First-principles data

Calculations on Ge1 O4 Si1 (P21, no. 4) (+1% biaxial strain parallel to (001)) with DFT-LDA yield a calculated band gap of 4.15 eV.